{"compound": "Ba2AuCu", "space_group": "R3m", "method": "HSE06", "calculated bandgap energy [eV]": 0.0}
{"compound": "YTi2Al4", "space_group": "I4/mmm", "method": "r2SCAN", "calculated bandgap energy [eV]": 0.0}